- PdRh₃La₆ (102̄) surface [P2₁/m, monoclinic]: DFT (r2SCAN) surface energy γ 0.56 J m⁻²
- Ga₂PbO₄ (011) surface [Ama2, orthorhombic]: DFT (r2SCAN) (remark: may be polar) surface energy γ 1.11 J m⁻²
- chalcopyrite silver gallium ditelluride (102) surface: r2SCAN+rVV10 surface energy γ 0.43 J m⁻²
- In₂Cs₃Sb₂ (017) surface [Immm, orthorhombic]: r2SCAN+rVV10 surface energy γ 0.31 J m⁻²
- Ga₂Se₂S (130) surface [Imm2, orthorhombic]: r2SCAN+rVV10 surface energy γ 0.54 J m⁻²
- La2In [P63/mmc], (21-30) surface: DFT (PBEsol) surface energy γ 0.87 J m⁻²
- Nb₂Sb₂₄O₄₁ (011) surface [P222, orthorhombic]: DFT (r2SCAN) (remark: perhaps lowered by a distortion) surface energy γ 0.37 J m⁻²
- InZnAgSe₃ (110) surface [I4̄2d, tetragonal]: r2SCAN+rVV10 surface energy γ 0.47 J m⁻²